First-principles data

compound, space group, method, result
Ru₂Zn₆Ge, #12, r²SCAN, ρλ along the worst axis 34.1 ×10⁻¹⁶ Ω m²
VCuAl₂, #123, r²SCAN, ρλ along the worst axis 24.1 ×10⁻¹⁶ Ω m²
Ni₄Ir₂GaSi, #115, r²SCAN, ρλ along the worst axis 13.5 ×10⁻¹⁶ Ω m²; current spin polarisation P 66 %
Ti₄Ir₂Zn₃, #12, r²SCAN, ρλ along the worst axis 23.1 ×10⁻¹⁶ Ω m²
Sc2BiSe, R3m, r²SCAN, ρλ along the worst axis 48.0 ×10⁻¹⁶ Ω m²
Pt2InGa3, Pmc21, r²SCAN, ρλ along the worst axis 18.8 ×10⁻¹⁶ Ω m²
Y₃Ni₂PdAl₃, #189, r²SCAN, ρλ along the worst axis 17.9 ×10⁻¹⁶ Ω m²
CaFeIrC₂, #8, r²SCAN, ρλ along the worst axis 62.0 ×10⁻¹⁶ Ω m²